DFT results

When antiperovskite Co3PdN is calculated with DFT-r2SCAN, the root-mean-square Fermi velocity is 2.05 10⁵ m/s and the excess of the majority spin's squared plasma frequency over the minority's is 0.3 eV².

We ran DFT-r2SCAN on YIrGe [#62] and found that its root-mean-square Fermi velocity is 4.02 10⁵ m/s and its ratio of the highest to the lowest plasma frequency is 1.38.

When MnFe2As [#123] is calculated with DFT-r2SCAN, the root-mean-square Fermi velocity is 4.52 10⁵ m/s and the excess of the majority spin's squared plasma frequency over the minority's is 14.2 eV².

We ran DFT-r2SCAN on NbCoSi [#62] and found that its root-mean-square Fermi velocity is 2.26 10⁵ m/s.

We ran DFT-r2SCAN on antiperovskite Mn3RhN and found that its root-mean-square Fermi velocity is 3.48 10⁵ m/s and its excess of the majority spin's squared plasma frequency over the minority's is 0.0 eV².

When TiFeCo2 [#225] is calculated with DFT-r2SCAN, the root-mean-square Fermi velocity is 4.50 10⁵ m/s and the excess of the majority spin's squared plasma frequency over the minority's is 13.2 eV².

When CaPd2Ge2 [#139] is calculated with DFT-r2SCAN, the root-mean-square Fermi velocity is 6.58 10⁵ m/s.

We ran DFT-r2SCAN on MoMnRh2 [#123] and found that its root-mean-square Fermi velocity is 4.92 10⁵ m/s.

We ran DFT-r2SCAN on Bi2Te3-type In2Te3 [#166] and found that its root-mean-square Fermi velocity is 6.64 10⁵ m/s and its mean plasma frequency within the layers in r2SCAN is 2.46 eV.

We ran DFT-r2SCAN on YCoGa5 [#123] and found that its root-mean-square Fermi velocity is 7.57 10⁵ m/s and its ratio of the highest to the lowest plasma frequency is 1.44.

We ran DFT-r2SCAN on Rh2Sn3 [#164] and found that its root-mean-square Fermi velocity is 5.41 10⁵ m/s.

We ran DFT-r2SCAN on Pd3P [Pnma] and found that its root-mean-square Fermi velocity is 4.92 10⁵ m/s.

We ran DFT-r2SCAN on ThWB2 [Pnma] and found that its root-mean-square Fermi velocity is 2.36 10⁵ m/s.

We ran DFT-r2SCAN on TaPt3 [#11] and found that its root-mean-square Fermi velocity is 3.56 10⁵ m/s.

When ThPaW2B4 [#31] is calculated with DFT-r2SCAN, the root-mean-square Fermi velocity is 1.95 10⁵ m/s.

When mitrofanovite Pt3Te4 is calculated with DFT-r2SCAN, the root-mean-square Fermi velocity is 8.15 10⁵ m/s and the mean plasma frequency within the layers in r2SCAN is 5.30 eV.

We ran DFT-r2SCAN on FeRuOs4 [P-6m2] and found that its root-mean-square Fermi velocity is 5.10 10⁵ m/s.

We ran DFT-r2SCAN on ScNb2C2 [R-3m] and found that its root-mean-square Fermi velocity is 3.74 10⁵ m/s.

We ran DFT-r2SCAN on BaTi4S8 [R-3m] and found that its root-mean-square Fermi velocity is 3.47 10⁵ m/s and its ratio of the middle to the lowest plasma frequency is 6.6.

We ran DFT-r2SCAN on KMnTe2 [#119] and found that its root-mean-square Fermi velocity is 4.38 10⁵ m/s and its excess of the majority spin's squared plasma frequency over the minority's is 5.7 eV².

We ran DFT-r2SCAN on Lu3Y2Ge3 [#193] and found that its root-mean-square Fermi velocity is 2.43 10⁵ m/s.

We ran DFT-r2SCAN on LiRhPdGe [#62] and found that its root-mean-square Fermi velocity is 6.57 10⁵ m/s and its ratio of the highest to the lowest plasma frequency is 1.26.

When LuTiB4 [#191] is calculated with DFT-r2SCAN, the root-mean-square Fermi velocity is 7.16 10⁵ m/s.

When Nb2Pt [#65] is calculated with DFT-r2SCAN, the root-mean-square Fermi velocity is 3.07 10⁵ m/s.

We ran DFT-r2SCAN on CsCd2As2 [#139] and found that its root-mean-square Fermi velocity is 4.08 10⁵ m/s and its ratio of the middle to the lowest plasma frequency is 1.7.

We ran DFT-r2SCAN on LiMnSe2 [#164] and found that its root-mean-square Fermi velocity is 3.61 10⁵ m/s and its excess of the majority spin's squared plasma frequency over the minority's is 7.4 eV².

When Y5Pt3 [#193] is calculated with DFT-r2SCAN, the root-mean-square Fermi velocity is 2.47 10⁵ m/s.

We ran DFT-r2SCAN on Y2Ir2AlGe3 [#71] and found that its root-mean-square Fermi velocity is 4.29 10⁵ m/s.

When ZrIn2 [I41/amd] is calculated with DFT-r2SCAN, the root-mean-square Fermi velocity is 5.78 10⁵ m/s and the ratio of the middle to the lowest plasma frequency is 1.1.

We ran DFT-r2SCAN on Ag6BiO8 [#225] and found that its root-mean-square Fermi velocity is 2.23 10⁵ m/s.

We ran DFT-r2SCAN on HfNiSb [#62] and found that its root-mean-square Fermi velocity is 3.54 10⁵ m/s.

We ran DFT-r2SCAN on ScNi4B [#191] and found that its root-mean-square Fermi velocity is 3.90 10⁵ m/s and its ratio of the middle to the lowest plasma frequency is 1.0.